DFT results

Compound & Space group & System & Method & RPBE energy relative to the mixture of competing phases [meV atom⁻¹] \\
\hline
Ba3FeTiN4 & C2/c & compare: mixture & RPBE against the same mixture relaxed again & -13 \\
Ag3GaI4 & Cm & compare: mixture & RPBE against the same mixture relaxed again & 64 \\
Nb5Si3 & I4/mcm & compare: mixture & RPBE against the same mixture relaxed again & -57 \\
Tl$_2$RaGeTe$_4$ & P$\bar{4}$2$_1$c & compare: mixture & RPBE against the same mixture relaxed again & 15 \\
Sc$_2$Ir$_5$AlB$_2$ & P4/mbm & compare: mixture & RPBE against the same mixture relaxed again & -72 \\
Cr$_3$SiP$_2$ & Pnma & compare: mixture & RPBE against the same mixture & 54 \\
CaC2 & I4/mmm & compare: mixture & RPBE against the same mixture relaxed again & 82 \\
Ca2Si3S & R-3m & compare: mixture & RPBE against the same mixture relaxed again & 25 \\